* one Sr atom on a free-standing trigonal-prismatic (1H) TaS<sub>2</sub> monolayer lacking one S atom in the upper face and the S atom directly beneath it: RPBE on rev-vdW-DF2 geometries (remark: not checked against measurements) barrier to pass through the sheet from where it lands 3.99 eV
* isolated Al⁰–Ni⁰ atom pair, zero of energy at infinitely separated atoms, lowest electronic state obtained: scalar-relativistic Hartree-Fock (remark: not checked against measurements) interaction energy (1.1 Å apart) 36.40 eV, interaction energy (1.2 Å apart) 24.34 eV, interaction energy (1.3 Å apart) 16.76 eV, interaction energy (1.4 Å apart) 11.59 eV, interaction energy (1.5 Å apart) 8.181 eV, interaction energy (1.6 Å apart) 5.879 eV
* alpha-Si<sub>3</sub>N<sub>4</sub>, Cr at an interstitial site: HSE06 (remark: a lower state may be missing; this method missed its lab check on levels) zero phonon line (electron capture at charge +2) 4.11 eV, relaxation energy (electron capture at charge +2) 1.08 eV, mean phonon energy (electron capture at charge +2) 67 meV, lower bound on the Huang Rhys factor (electron capture at charge +2) 16.2, classical barrier to nonradiative capture (electron capture at charge +2) 2.11 eV, emission peak if radiative (electron capture at charge +2) 3.02 eV
* PH3 adsorbed on amorphous Si2N2O with 1.7 NH2, 3.4 OH and 3.4 NH per nm², coverage 0.85 per nm², intact: rev-vdW-DF2//r2SCAN+rVV10 (remark: not checked against measurements; one small patch, and a learned potential made the glass; the surface is metastable, as it has a lower form) adsorption energy (negative if bound) -0.29 eV